First-principles data

Within r2SCAN+rVV10, the reaction O-SiHCl2* + H2O2 → O-SiCl2(OH)* + H2O (oxidant's insertion; following O-H* + SiHCl3 → O-SiHCl2* + HCl; the grafted Si is bonded to one O of the surface) on (101)-oriented alpha-cristobalite SiO2 with a silanol number of 4.9 OH/nm2 (all single silanols) (periodic cell with a 1.63 nm² cross section) (remark: not checked against measurements; a lower path may exist) is found to have an activation energy from the adsorbed state of 0.81 eV, an E_TS relative to the separated reactants of 0.09 eV, a reverse barrier height measured from the adsorbed product state of 5.20 eV and an overall energy barrier including desorption (largest rise from any state to a subsequent one) of 1.05 eV.